Computed values

[r2SCAN] low-density amorphous InGaZnO4 (5.53 g/cm³), 11 O atoms (those within 4 Å of the defect) at an O vacancy (charge 0; the missing O was bonded to 2 In, 1 Ga and 1 Zn; nearest metals Ga at 1.4 Å, Zn at 1.6 Å, In at 2.5 Å, In at 2.9 Å and Ga at 3.1 Å) (remark: not checked against measurements; a learned potential made the glass): mean initial-state O 1s binding-energy shift (relative to the same atoms without the defect) = -0.07 eV